| crystal | symmetry | functional | V/N [Å^3/atom] |
|---|---|---|---|
| HfZrAsP | R3m, rhombohedral | DFT (PBEsol) | 18.6 |
| SnSi<sub>9</sub> | Imm2, orthorhombic | PET-OMAD-S (machine-learned potential) | 21.2 |